Simulation summary

hydroxyl-terminated α-Al$_{2}$O$_{3}$(0001) at a bridging OH coverage of 15.3 nm⁻², surface O atom (bonded to H and 2 Al, and to Ti of the adsorbate; donating 2 H bonds to O; 0.2 Å above the adsorbate-free surface's top heavy atom) beside intact adsorbed Ti(OMe)4, coverage 0.73 × 10¹⁴ cm⁻² by r²SCAN ΔSCF on r²SCAN+rVV10 geometries (remark: its lab check passed, but had no case like this) → O 1s BE (vs. E$_{vac}$ of the adsorbate-free surface, one-point calibration to experiment) 535.88 eV, ΔBE(O 1s) vs. the substrate peak 1.64 eV, O 1s core-level shift excluding final-state screening, relative to the same line of the substrate 1.37 eV, final-state relaxation term in BE(O 1s) − BE(substrate O 1s) 0.27 eV
OH-terminated α-cristobalite SiO$_{2}$(101) bearing 4.9 single Si–OH groups per square nanometer, surface O atom (bonded to Si, and to Si of the adsorbate; 0.1 Å above the adsorbate-free surface's top heavy atom) beside the adsorbed product of the step O-SiH2(NEt2)* + O3 → O-SiH(NEt2)(OOOH)* (earlier: SiH2(NEt2)2 binds at O-H and loses NEt2 as HNEt2), coverage 0.61 × 10¹⁴ cm⁻² by HSE06 ΔSCF on r²SCAN+rVV10 geometries (remark: its lab check passed, but had no case like this; the product may have lower forms) → O 1s BE (vs. E$_{vac}$ of the adsorbate-free surface, one-point calibration to experiment) 538.03 eV, ΔBE(O 1s) vs. the substrate peak 0.07 eV
hydroxylated (001) surface of monoclinic HfO$_{2}$ with 7.6 bridging OH groups per nm², surface O atom (bonded to 2 Hf, and to Mo of the adsorbate; 0.1 Å below the adsorbate-free surface's top heavy atom) beside intact adsorbed MoF6, coverage 0.95 × 10¹⁴ cm⁻² by r²SCAN ΔSCF on r²SCAN+rVV10 geometries (remark: its lab check passed, but had no case like this; at best metastable, as a reacted form is lower) → O 1s BE (vs. E$_{vac}$ of the adsorbate-free surface, one-point calibration to experiment) 536.30 eV, ΔBE(O 1s) vs. the substrate peak 1.00 eV, O 1s core-level shift excluding final-state screening, relative to the same line of the substrate 1.05 eV, final-state relaxation term in BE(O 1s) − BE(substrate O 1s) -0.05 eV
TiO$_{2}$(001) (anatase, hydroxylated, terminal OH at 4.7 nm⁻²), O atom (bonded to H and C, and to Ti of the surface) of intact adsorbed BuOH, coverage 0.78 × 10¹⁴ cm⁻² by PBEsol ΔSCF on r²SCAN+rVV10 geometries (remark: the real surface's full reconstruction is left out) → O 1s BE (vs. E$_{vac}$ of the adsorbate-free surface, one-point calibration to experiment) 539.04 eV, ΔBE(O 1s) vs. the substrate peak 3.35 eV